DFT results

Calculations on Pt3Fe2Co in Pmm2 with PBEsol yield a DOS within ~0.2 eV of EF of 0.911 states/eV per atom, a near-EF spin polarization of -53.81 % and a largest on-site spin moment of 2.743 Bohr magnetons.

With PBEsol, we obtain for MnCoPd₂Ni₂ in P2/m a longitudinal sound speed in the polycrystalline material of 5.301 km/s, a polycrystalline transverse sound velocity of 2.679 km/s and an elastic Debye temperature θD of 387.6 K.

Calculations on CoIr2Al4 in C2/m with r2SCAN yield a calculated density of 9.063 g/cm^3, an average nearest-neighbour interatomic distance of 2.446 angstrom, an a of 12.79 angstrom, a b of 2.855 angstrom, a lattice parameter c of 6.316 angstrom and a β (conventional cell) of 118.9 °.

With PBEsol, we obtain for BaZrN2 in P4/nmm (+3% uniaxial strain along [001], other dimensions held) an electron band mass of 0.27 m_0.

Calculations on KCo₂F₅ in Imma with PBE+U yield an a of 6.153 angstrom, a b of 7.423 angstrom and a lattice parameter c of 10.69 angstrom.

Calculations on Ru₃Ir in Immm (on the lattice of Fe3Ir) with TM yield a calculated Eg of 0.00 eV.

With r2SCAN, we obtain for NbTe in P63/mmc a volume per atom of 23.6 Å³/atom.

With OFR2, we obtain for CoAu₂Sn₂ in P3m1 (remark: doubtful: it relaxed to a cell whose proportions differ from the given one's by over 8%) a formation energy per atom of 0.03 eV atom⁻¹.

Calculations on CIN in P4/nmm (on the lattice of CBrN) with r2SCAN+D3(BJ) yield a hole effective mass (harmonic mean over directions) of 1.099 m_0.

Calculations on Ca₂V₃O₈ in C2/m (-0.75% biaxial strain in the (001) plane) with LDA yield a net spin moment of 0.23 μ_B/atom.

In the lab, Mn3Sn (P63/mmc) shows a band gap of 0 eV (a metal, no gap). With AM05, we obtain for hexagonal Mn₃Sn a calculated Eg of 0.00 eV.

Calculations on NbSnPtSe₆ in R3 with BEEF-vdW yield a volume per atom of 27.4 Å³/atom.

Calculations on Rb₂InGaAs₂O in Cm (at 3 GPa) with WC (remark: doubtful) yield a hole effective mass (harmonic mean over directions) of 0.346 m_0.

Calculations on WMo₂Si₂C₅ in P3m1 with r2SCAN yield a volume per atom of 11.8 Å³/atom.

Calculations on zirconium molybdate in P-3m1 (at 3 GPa) with LDA yield an electron band mass of 0.84 m_0.

With HSE06, we obtain for RhTeBr in R3m a calculated direct gap Eg,dir of 2.071 eV and a hole effective mass (harmonic mean over directions) of 0.807 m_0.